Computed values

A-type La₂O₃, pair made of a substitutional Si impurity at the La site and a substitutional Sr impurity at the La site, charge +1, spin 1/2, about C1 symmetry, nucleus: O with 4 La at 2.37 to 2.45 Å, 2.88 Å from the atom with the most spin; r2SCAN on HSE06 geometries (remark: a lower, rearranged state exists; in a test radical the isotropic part was over 25% off the all-electron value); isotropic ¹⁷O hyperfine coupling a -7.31 MHz; axial ¹⁷O hyperfine coupling b (A∥ = a + 2b) -8.21 MHz
rutile SnO₂ (space group P4₂/mnm, No. 136), substitutional Os impurity at the Sn site, charge +1, spin 3/2, about D2h symmetry, nucleus: O with 1 Os at 1.98 Å and 2 Sn at 2.12 Å, 1.98 Å from the atom with the most spin, mean of 2 alike; r2SCAN on HSE06 geometries (remark: in a test radical the isotropic part was over 25% off the all-electron value); isotropic ¹⁷O hyperfine coupling a -4.45 MHz; axial ¹⁷O hyperfine coupling b (A∥ = a + 2b) -3.84 MHz
monoclinic HfO₂, pair made of a substitutional In impurity at the Hf site and a substitutional Ta impurity at the Hf site, charge +1, spin 1/2, about C1 symmetry, nucleus: O with 1 Ta at 2.03 Å, 1 Hf at 2.04 Å and 1 In at 2.11 Å, 2.81 Å from the atom with the most spin; DFT-HSE06; isotropic ¹⁷O hyperfine coupling a -2.95 MHz; axial ¹⁷O hyperfine coupling b (A∥ = a + 2b) -3.04 MHz; quadrupole coupling eQVzz/h of ¹⁷O 1.71 MHz; field-gradient asymmetry η 0.86; net spin on the atom (in its Voronoi cell) 0.015 electrons; net p spin on the atom (in its PAW sphere) 0.014 electrons
HfZrO₄ (space group Pc, No. 7), pair made of a substitutional Sc impurity at the Hf site and an O vacancy, polar orthorhombic phase, Hf and Zr in alternate (001) planes, charge +2, spin 1/2, on the O site with 2 Hf and 1 Zr at a mean 2.11 Å, about C1 symmetry, nucleus: O with 1 Hf at 2.09 Å and 2 Zr at 2.10 to 2.16 Å, 2.6 Å from the atom with the most spin; r2SCAN on HSE06 geometries (remark: in a test radical the isotropic part was over 25% off the all-electron value); isotropic ¹⁷O hyperfine coupling a -8.93 MHz; axial ¹⁷O hyperfine coupling b (A∥ = a + 2b) -8.03 MHz
tetragonal HfSiO₄ (space group I4₁/amd, No. 141), substitutional Mn impurity at the Hf site, charge +1, spin 2, about Cs symmetry, nucleus: O with 1 Si at 1.65 Å, 1 Mn at 1.90 Å and 1 Hf at 2.38 Å, 1.9 Å from the atom with the most spin; r2SCAN on HSE06 geometries (remark: the ground state is unsure; in a test radical the isotropic part was over 25% off the all-electron value); isotropic ¹⁷O hyperfine coupling a -0.62 MHz; axial ¹⁷O hyperfine coupling b (A∥ = a + 2b) 2.19 MHz
cubic Y₂O₃ (space group Ia3̄, No. 206), pair made of a substitutional Al impurity at the Y site and a substitutional Si impurity at the Y site, charge 0, spin 1/2, on the Y site with 6 O at a mean 2.28 Å and the Y site with 6 O at a mean 2.28 Å, about C1 symmetry, nucleus: O with 4 Y at 2.22 to 2.37 Å, 2.37 Å from the atom with the most spin; DD-PBE0 on HSE06 geometries (remark: this charge is never the stable one); isotropic ¹⁷O hyperfine coupling a -17.1 MHz; axial ¹⁷O hyperfine coupling b (A∥ = a + 2b) -3.08 MHz; quadrupole coupling eQVzz/h of ¹⁷O -0.96 MHz; net spin on the atom (in its Voronoi cell) 0.060 electrons
monoclinic ZrO₂, pair made of a substitutional F impurity at the O site and a substitutional Ti impurity at the Zr site, charge 0, spin 1/2, on the O site with 3 Zr at a mean 2.09 Å, about C1 symmetry, nucleus: O with 1 Ti at 2.03 Å and 2 Zr at 2.05 to 2.11 Å, 2.03 Å from the atom with the most spin; r2SCAN on HSE06 geometries (remark: in a test radical the isotropic part was over 25% off the all-electron value); isotropic ¹⁷O hyperfine coupling a 2.16 MHz; axial ¹⁷O hyperfine coupling b (A∥ = a + 2b) -1.83 MHz
α-Al₂O₃, W in an interstitial position, charge +2, spin 1, about S6 symmetry, nucleus: O with 4 Al at 1.86 to 2.00 Å, 3.3 Å from the atom with the most spin, mean of 6 alike; DD-PBE0 on HSE06 geometries; isotropic ¹⁷O hyperfine coupling a 0.52 MHz; axial ¹⁷O hyperfine coupling b (A∥ = a + 2b) -0.23 MHz; quadrupole coupling eQVzz/h of ¹⁷O 2.34 MHz; net spin on the atom (in its Voronoi cell) 0.002 electrons